Calculated properties

| crystal | symmetry | method | result |
|---|---|---|---|
| WScBa2O6 | R-3m | r2SCAN+U | bulk modulus 163 GPa |
| Np3Ba4KO12 | R-3 | r2SCAN+U | site moments (Np) 1.71 μB |
| FeCuAgF6 | C2/c | r2SCAN+U | nearest neighbours (Fe–F) 1.89 Å; nearest neighbours (Cu–F) 1.92 Å; nearest neighbours (Ag–F) 2.35 Å |
| CaMgRuH6 | F-43m | HSE06 | theoretical band gap 4.15 eV |
| VPd5 | Amm2 | r2SCAN | plasma frequency 2.91 eV; rms Fermi velocity 2.29 ×10⁵ m/s; resistivity times mean free path 16.1 ×10⁻¹⁶ Ω m²; lowest plasma frequency 2.23 eV; highest plasma frequency 3.69 eV; resistivity times mean free path along best axis 11.8 ×10⁻¹⁶ Ω m² |
| BiAgY4S8 | R3m | r2SCAN shifted to the HSE06 gap with spin–orbit coupling | refractive index at long wavelengths 2.50; electronic permittivity 6.26; refractive index at 589 nm 2.73; birefringence at long wavelengths 0.023; birefringence at 589 nm 0.038; onset of direct absorption at 1 per μm 2.64 eV |
| CsSrTiF6 | Imma | r2SCAN+U shifted to the HSE06 gap | refractive index at long wavelengths 1.48; electronic permittivity 2.20; refractive index at 589 nm 1.49; birefringence at long wavelengths 0.025; birefringence at 589 nm 0.026; Abbe number 73 |
| ScZr2B6 | P6/mmm | r2SCAN | mean interband ε2 from 800 to 2500 nm 8.3 |
| BaCuSn | C2/m | r2SCAN | volume 29.9 Å³ per atom |
| Tb10B2Br15 | P-1 | r2SCAN+rVV10 | absorption of a small sphere in water (400 to 700 nm) 14 μm²/μm³; absorption of a small sphere in water (700 to 1350 nm) 8.5 μm²/μm³ |
| C10H8ClMnN3O2 | P-1 | r2SCAN+rVV10 | bulk modulus 12 GPa |
| Pu2Tl3LiS6 | C2/m | r2SCAN+rVV10 | electrons per atom (filled shells, Tl 6s) 1.8; band centre from the valence band top (filled shells, Tl 6s) -4.06 eV; electrons per atom (filled shells, Tl 6p) 0.9; electrons per atom (filled shells, Pu 6d) 2.4; electrons per atom (filled shells, Pu 5f) 5.0; band centre from the valence band top (filled shells, Pu 5f) -1.37 eV |